| compound | system | functional | remark | result |
|---|---|---|---|---|
| SiHI<sub>3</sub>* on PF<sub>3</sub>-precovered Ni-terminated δ-Ni<sub>2</sub>Si(100) (cell axes ordered b < a < c, 2.9 PF<sub>3</sub> per nm²) | periodic surface cell of 1.05 square nanometres | rev-vdW-DF2 | this method missed its lab check on clean surfaces; the layer rearranges into a higher form than its reference, and a lower one may exist; an adsorbate has partly split; an adsorbed state may be short-lived | adsorption energy E<sub>ads</sub> (negative = bound) -2.34 eV |
| RuCl2(CO)3 adsorbed on Al-terminated RuAl(100) precovered with 14.9 Al per nm² | 1.61 nm² cell | optB88-vdW//rev-vdW-DF2 | the same calculation in rev-vdW-DF2 missed its lab check on clean surfaces; the surface itself rearranges; it may split as it lands; the layer is metastable | adsorption energy E<sub>ads</sub> (negative = bound) -4.47 eV |
| hexafluorobutadiene adsorbed on Ge(100)-(2×1), with one OH and one H on each dimer, and every OH on the same side of the row | molecular adsorbate, areal density 0.78 nm⁻² | HSE06-D3//r2SCAN+rVV10 | not checked against measurements; at best metastable, as a reacted form is lower in r2SCAN+rVV10 | adsorption energy (negative if bound) -0.36 eV |
| Cu(Me-amd) adsorbed on Al-terminated θ-CuAl2(001) precovered with 6.2 C2H5 per nm² | 1.46 nm² cell, Me-amd: N,N'-dimethylacetamidinate | r2SCAN+rVV10//rev-vdW-DF2 | the same calculation in rev-vdW-DF2 missed its lab check on clean surfaces; the surface itself rearranges; the layer rearranges into a higher form than its reference, and a lower one may exist; the layer has a lower arrangement that the search missed | adsorption energy E<sub>ads</sub> (negative = bound) -3.31 eV |
| CH3CH2OH adsorbed on Mo(110) precovered with 2.9 (CH3)3CN per nm² | 1.75 nm² cell | RPBE//rev-vdW-DF2 | the same calculation in rev-vdW-DF2 missed its lab check on clean surfaces | adsorption energy E<sub>ads</sub> (negative = bound) 0.56 eV |
| H<sub>2</sub>/Ru(10-15) with 2.4 acac nm⁻² preadsorbed | 1.69 nm² cell, acac: acetylacetonate | r2SCAN+rVV10//rev-vdW-DF2 | the same calculation in rev-vdW-DF2 missed its lab check on clean surfaces; it may split as it lands | adsorption energy E<sub>ads</sub> (negative = bound) -0.73 eV |
| WCl<sub>5</sub>/AlN(10-10), clean surface | molecular adsorbate, areal density 1.08 nm⁻² | RPBE-D3//r2SCAN+rVV10 | not checked against measurements; at best metastable, as a reacted form is lower in r2SCAN+rVV10 | adsorption energy (negative if bound) -5.26 eV |
| RuCp2 adsorbed on amorphous Ta2O5 with 4.7 OH per nm² | molecular adsorbate, areal density 0.79 nm⁻² | rev-vdW-DF2//r2SCAN+rVV10 | not checked against measurements; one small patch, and a learned potential made the glass; the surface is metastable, as it has a lower form | adsorption energy (negative if bound) -0.94 eV |